Computed values

## ordered Cs1.5Rb0.5AuAs (space group Pm, monoclinic)
r2SCAN+rVV10 results
formation energy: -0.61 eV/atom

## Mn2Rb3I2Br5 (space group I4/mmm, tetragonal)
r2SCAN+U+rVV10 results
formation energy: -1.55 eV/atom

## Ni2ScLaP2 (space group P-3m1, trigonal)
r²SCAN results
centroid of the occupied Ni 3d PDOS (EF = 0): -2.11 eV
P 3p orbital occupancy per atom: 4.0
centroid of the occupied P 3p PDOS (EF = 0): -3.97 eV

## Cu2Fe3NbP6O24 (space group P1, triclinic)
r2SCAN+U results
magnetic polarization J: 0.13 T